Within RPA@PBEsol//r2SCAN+rVV10, NH3 adsorbed on amorphous HfO2 with 6.7 F per nm² (coverage 0.84 per nm², intact) (remark: not checked against measurements; one small patch, and a learned potential made the glass; the surface is metastable, as it has a lower form; a bond of the surface opens) is found to have an energy of adsorption, negative when adsorption is favorable of -1.54 eV. Within r2SCAN, the F-Ga pair (FO–GaHf) in monoclinic hafnium zirconium oxide (HfZrO4) [Pc] (polar orthorhombic phase, Hf and Zr in alternate (001) planes, charge 0, on the O site with 2 Hf at 2.04 to 2.13 Å and 1 Zr at 2.17 Å) is found to have a net atomic charge from Bader analysis for one O atom 4.0 Å from the center of the defect of -1.34 e, a net atomic charge from Bader analysis for one Zr atom 4.4 Å from the center of the defect of 2.68 e, a net atomic charge from Bader analysis for one Hf atom 4.6 Å from the center of the defect of 2.66 e, a net atomic charge from Bader analysis for one O atom 4.9 Å from the center of the defect of -1.34 e and a net atomic charge from Bader analysis for one O atom 5.5 Å from the center of the defect of -1.33 e. The reaction O-Mo(NMe2)3* → O-MoH(NMe2)2* + MeN=CH2 (β-hydride elimination; following O-H* + Mo(NMe2)4 → O-Mo(NMe2)3* + HNMe2; the grafted Mo is bonded to one O of the surface) on hydroxylated α-cristobalite SiO2(101) with 4.9 single silanols per nm² (1.63 nm² cell) was studied in transition-state theory on HSE06-D3(BJ)//r2SCAN+rVV10 (remark: not checked against measurements; the products lie above the transition state), where its base-10 logarithm of the barrier-crossing rate constant in s⁻¹ at 100 °C equals -1.2, its base-10 logarithm of the barrier-crossing rate constant in s⁻¹ at 200 °C equals 1.7, its base-10 logarithm of the barrier-crossing rate constant in s⁻¹ at 300 °C equals 3.6 and its base-10 logarithm of the barrier-crossing rate constant in s⁻¹ at 400 °C equals 5.0. A Si monovacancy (VSi) in orthorhombic ruthenium silicide (Ru2Si) [Pnma] was studied in PBEsol (remark: the same calculation in r2SCAN missed its lab check on diffusion in compounds; its lowest form is Ru vacancy plus Ru on Si's site), where its effective defect formation energy in the stoichiometric compound at 300 °C equals 2.41 eV. Within PBE0-D3(BJ)/SMD//B3LYP-D4, the aqueous cleavage of the Si-O bond of Si(OCH3)2(CH2OC(O)(C(CH3)(=CH2)))-OCH3 by acid hydrolysis with H3O⁺ (3 further explicit waters, etchant at 1 mol/L, associative path) (remark: this method missed its lab check; the change with temperature is unreliable; probably too high, as the hydronium must stay beside the bond) is found to have a decadic logarithm of the Eyring–Polanyi rate per bond in s⁻¹ at 80 °C with etchant at 1 mol dm⁻³ of 1.3 and a decadic logarithm of the Eyring–Polanyi rate per bond in s⁻¹ at 160 °C with etchant at 1 mol dm⁻³ of 1.7. H2 adsorbed on a full inhibitor layer of acetic acid (bound by AcOH → C2H3O* + O* + ½ H2; 3.9 per nm²) on bare (110) face of molybdenum (1.54 nm² cell) was studied in r2SCAN+rVV10 (remark: this method missed its lab check on layers' densities and losses), where its ΔE_ads for the molecularly adsorbed state (negative = stable) equals -0.07 eV. Within ωB97M-V/C-PCM//B3LYP-D4, the OH⁻-induced splitting of the Si–N bond of the water-solvated silicon nitride cluster Si(NH2)2(OH)-NHSiH3 (no further explicit waters, etchant at 1 mol/L, associative path) (remark: this method missed its lab check; with so few waters the separated reactants lie too high, so the etchant seems too reactive) is found to have a free energy of the pre-reaction complex with respect to the isolated reactants at 25 °C of -50.1 kJ mol⁻¹, a Gibbs free energy of the first transition state (Si-O bond formation and H transfer) relative to the separated reactants at 25 °C of 9.6 kJ mol⁻¹, a relative Gibbs energy of the intermediate adduct (25 °C, separated reactants taken as zero) of -37.3 kJ mol⁻¹, a G(TS2) − G(separated reactants) for Si–N bond breaking with H transfer at 25 °C of 10.8 kJ mol⁻¹ and a free energy of the product complex with respect to the isolated reactants at 25 °C of -62.7 kJ mol⁻¹. Within ωB97M-V//ωB97X-D3(BJ), gaseous Al(NH2)2 (name: diamidoaluminium) is found to have an energy of the relaxed cation relative to the cation at the neutral geometry of -1.13 eV and a change in anion energy upon geometry optimization from the neutral structure of -0.28 eV. the gas-phase reaction GaCl2(NEtMe) → GaCl2(NHMe) + C2H4 was studied in CCSD(T)//PBE0-D3(BJ) (remark: not checked against measurements), where its enthalpy change of the reaction at 298 K equals 77.9 kJ mol⁻¹. the reaction RuF3Cl⁺(g) → RuF3⁺(g) + Cl(g) was studied in ωB97M-V//ωB97X-D3(BJ) (remark: not checked against measurements; a ground state's spin is unsure), where its dissociation energy D_0 equals 2.09 eV. Within r2SCAN, a Zn atom (bonded to 5 O at 2.05 to 2.11 Å) in non-crystalline Ga-Zn oxide of metal composition Ga:Zn = 5:1 (defect-free, quenched sample 2) (remark: such values missed their lab check; a learned potential made the glass) is found to have a C_Q(⁶⁷Zn) of 12.0 MHz and an electric field gradient asymmetry parameter of 0.56. The 78 O atoms in non-crystalline In-Zn oxide of metal composition In:Zn = 1:5 (defect-free, quenched sample 2) was studied in HSE06 on r2SCAN geometries (remark: such values missed their lab check; a learned potential made the glass), where its mean absolute ¹⁷O quadrupolar coupling constant C_Q over all sites equals 2.41 MHz, its ¹⁷O QCC C_Q (mean magnitude over the 73 oxygen atoms coordinated to 4 metal centers) equals 2.40 MHz and its ¹⁷O QCC C_Q (mean magnitude over the 4 oxygen atoms coordinated to 5 metal centers) equals 2.07 MHz. The V_Al–Cl complex in cubic intermetallic Mo3Al [Pm-3n] (Cl next to 11 Mo, including the vacancy's formation, Cl taken from HCl with release of H2, removed Al referred to the pure element) was studied in r2SCAN+rVV10 on rescaled r2SCAN geometries (remark: not checked against measurements), where its energy of solution ΔE_sol (ZPE not included) equals 5.36 eV and its solution energy including r2SCAN zero-point energy equals 5.34 eV. Within ωB97M-V//PBE0-D3(BJ), the gas-phase reaction CrI3 → CrI2 + I is found to have a bond dissociation enthalpy at 298 K of 121.7 kJ mol⁻¹, a Gibbs free energy of reaction at 298 K and 1 bar of 83 kJ mol⁻¹, a Gibbs free energy of reaction at 500 K and 1 bar of 54 kJ mol⁻¹ and a Gibbs free energy of reaction at 700 K and 1 bar of 26 kJ mol⁻¹. Within DD-RSH-CAM, interstitial Ru in cubic Y2O3 [Ia-3] is found to have a shortest Ru–O separation, defect charge 0 of 2.39 Å and a shortest Ru–O separation, defect charge -2 of 2.02 Å. Within HSE06 (partly with r2SCAN force constants) + T-matrix and Boltzmann transport, As replacing N (AsN) in beta-Si3N4 [P6_3/m] (6h N site, neutral, As relaxed off the site, 1e20 defects/cm³) (remark: the same calculation in r2SCAN missed its lab check; may not be converged in the phonon mesh; this method makes the pure crystal's conductivity far too high) is found to have a phonon thermal conductivity normal to the c-axis at 300 K of 58.5 W/(m K) and a lattice thermal conductivity along the c axis at 300 K of 103 W/(m K). a β-Ga2O3 film (C2/m phase, (001) orientation, free-standing, 6 cation layers) (indexed on a 12.2 × 3.0 × 5.8 Å cell, bare) was studied in one-shot HSE06 on r2SCAN+rVV10 orbitals and geometries (remark: not checked against measurements; the k-mesh can miss a band edge), where its E_ea relative to the bulk conduction-band edge (mean of both sides) equals 6.41 eV. gaseous Al(N(CH3)2)2(Me-amd) (10 Pa in 100 Pa of N2, Me-amd: N,N'-dimethylacetamidinate) was studied in unimolecular rate theory on CCSD(T)//PBE0-D3(BJ) (remark: the same calculation in ωB97M-V missed its lab check on main-group rates), where its log10 of the total unimolecular decomposition rate constant in s⁻¹ at 100 °C, one-step channels equals -13.3, its log10 of the total unimolecular decomposition rate constant in s⁻¹ at 200 °C, one-step channels equals -8.0, its log10 of the total unimolecular decomposition rate constant in s⁻¹ at 300 °C, one-step channels equals -4.5, its log10 of the total unimolecular decomposition rate constant in s⁻¹ at 400 °C, one-step channels equals -2.0 and its temperature at which the overall one-step unimolecular dissociation rate reaches 0.01 s⁻¹ equals 400 °C. Within r2SCAN, monoclinic (P21/c) HfO2 with uncompensated vacancies on 4.69% of the O sites (stress-free, Hf32O61 cell) (remark: not checked against measurements) is found to have a tr(ε^S)/3 (static, relative) of 18.0, a direction-averaged optical permittivity of 5.14, a smallest principal component of the clamped static dielectric tensor of 14.7, an intermediate principal value of the clamped static dielectric tensor of 18.6 and a highest principal static k value at fixed strain of 20.6. Within ωB97M-V/C-PCM//B3LYP-D4, the H2PO4⁻-induced splitting of the Si–N bond of the water-solvated silicon nitride cluster Si(NH2)2F-NHSiH3 (3 further explicit waters, etchant at 1 mol/L, associative path) (remark: this method missed its lab check; no saddle was found, so a constrained structure stands in for it) is found to have a relative Gibbs energy of TS3 (Si-N scission, 25 °C, separated reactants = 0) of 29.0 kJ mol⁻¹. An O atom (bonded to 2 Ga and 1 Zn; 2.42 Å from the defect) at an O vacancy holding one H (charge -1; as H on metal; the missing O was bonded to 2 Ga and 1 Zn; nearest metals Ga at 1.4 Å, Zn at 1.5 Å, Ga at 2.1 Å, Zn at 3.1 Å and Ga at 3.3 Å) in non-crystalline Ga-Zn oxide of metal composition Ga:Zn = 2:1 was studied in LAK on r2SCAN geometries (remark: such values missed their lab check; a learned potential made the glass; metals trap two of the electrons, and in HSE06 such forms are almost never as stable as charge +1), where its ¹⁷O NMR quadrupolar coupling parameter C_Q equals 4.72 MHz. Within r2SCAN+rVV10//rev-vdW-DF2, *CHOH → *CH + *OH on the Al-terminated (100) facet of RuAl (remark: not checked against measurements) is found to have a reaction energy relative to isolated adsorbed species, without coadsorbate interactions of -1.32 eV. Within rev-vdW-DF2, the CH3NH adsorbate on the mixed molybdenum/nitrogen termination of beta-Mo2N(001) is found to have a sum of net atomic Bader charges over the adsorbate of -0.48 e, a work-function difference between the surface with and without the adsorbate, one adsorbate per 1.08 nm² of -0.33 eV and a highest harmonic wavenumber of the adsorbate of 3350 cm⁻¹. Within r2SCAN molecular dynamics, one impact of a neutral 5 eV Cl atom on bare Cu(111) (incident along the normal, aimed at a point 0.1 Å from the highest Cu atom, on a line that passes 0.10 Å from Cu at the top and 1.36 Å from Cu 2.1 Å below the top, slab at 0 K, depths below the host's highest atom, negative above it) (remark: one trajectory, not a mean) is found to have a distance from the projectile to the nearest atom at 1.3 fs of 3.28 Å, a distance from the projectile to the nearest atom at 11.5 fs of 2.64 Å, a distance from the projectile to the nearest atom at 21.1 fs of 1.98 Å, a distance from the projectile to the nearest atom at 30.8 fs of 1.55 Å, a distance from the projectile to the nearest atom at 41.4 fs of 2.04 Å and a distance from the projectile to the nearest atom at 67.6 fs of 3.15 Å. An ordered alloy formed by replacing 1 out of every 8 Al atoms with Y in aluminum nitride (AlN) [P6_3mc] (wurtzite structure, neutral Al7YN8 cell of symmetry P3m1, in tension along [0001], other stresses relaxed) was studied in r2SCAN, where its transverse strain ε_⊥ orthogonal to [2-1-10] and the load under an applied tensile strain of 1% equals -0.2 %, its transverse strain ε_⊥ orthogonal to [2-1-10] and the load under an applied tensile strain of 2.5% equals -0.6 %, its transverse strain ε_⊥ orthogonal to [2-1-10] and the load under an applied tensile strain of 5% equals -1.0 %, its transverse strain ε_⊥ orthogonal to [2-1-10] and the load under an applied tensile strain of 7.5% equals -1.5 %, its transverse strain ε_⊥ orthogonal to [2-1-10] and the load under an applied tensile strain of 10% equals -1.8 % and its transverse strain ε_⊥ orthogonal to [2-1-10] and the load under an applied tensile strain of 12.5% equals -2.1 %. Within r2SCAN, a Zn atom (bonded to 4 O; 2.77 Å from the defect) at an O vacancy holding one H (charge +1; as H on metal; the missing O was bonded to 2 In and 2 Zn; nearest metals Zn at 1.8 Å, Zn at 2.3 Å, In at 2.5 Å, In at 2.6 Å and Zn at 2.8 Å) in non-crystalline In-Zn oxide of metal composition In:Zn = 1:3 (remark: not checked against measurements; a learned potential made the glass; without the cell's charged background, about 0.2 eV higher per unit of positive charge; with the core hole its sign may differ) is found to have an initial-state Zn 1s core-level shift (CLS) from the mean Zn binding energy in the defect-free film of 0.17 eV and an initial-state Zn 1s core-level binding energy shift relative to the same atom in the defect-free structure of 0.12 eV. Within TASK on r2SCAN geometries, GaAs (F-43m) at a substitutional Te doping level of 8.1×10²⁰ cm⁻³ (As-site dopant fraction x = 3.7%) (periodic array of neutral dopants, at the undoped r2SCAN lattice, no spin-orbit coupling) (remark: not checked against measurements) is found to have a number of free electrons per dopant atom of 1. Within r2SCAN-D4//PBE0-D3(BJ), the gas-phase reaction Ag(NMe2) → Ag + NMe2 (remark: not checked against measurements) is found to have a bond dissociation enthalpy at 298 K of 110.0 kJ mol⁻¹. Within HSE06-D3//r2SCAN+rVV10, CF4 adsorbed on bare MgO(100) (coverage 0.71 per nm², intact) (remark: not checked against measurements) is found to have an energy of adsorption, negative when adsorption is favorable of -0.23 eV. Within ωB97M-V//ωB97X-D3(BJ), the gas-phase dissociative ionization e⁻ + AsH(vinyl) → As(vinyl)⁺ + H + 2 e⁻ (remark: not checked against measurements) is found to have a 0 K thermochemical limit for the reaction of 11.11 eV. Within r2SCAN, an O vacancy holding one H in amorphous In-Ga-Zn oxide (In:Ga:Zn = 2:1:3) (charge 0, with H bonded to Ga at 1.55 Å, Zn at 1.98 Å, and 2.41 Å from the nearest O) (remark: a learned potential made the glass) is found to have a H Bader charge of -0.41 e. H2S adsorbed on bare InAs(110) (coverage 0.64 per nm², intact) was studied in HSE06-D3//r2SCAN+rVV10 (remark: the same calculation in r2SCAN+rVV10 missed its lab check), where its energy of adsorption, negative when adsorption is favorable equals -0.88 eV.